Calculated properties

YFe3 intermetallic in R-3m, under biaxial strain of -0.8% in the (0001) plane; GGA-PBE; lattice constant a 5.049 Å; lattice constant c 24.39 Å; density 7.119 g/cm³; mean distance to the nearest neighbour 2.572 Å; shortest distance from Fe to its first shell of neighbours 2.445 Å; longest distance from Fe to its first shell of neighbours 2.540 Å; vs observed: unstrained YFe3 (PuNi3 type, R-3m): a = 5.133, c = 24.6 Å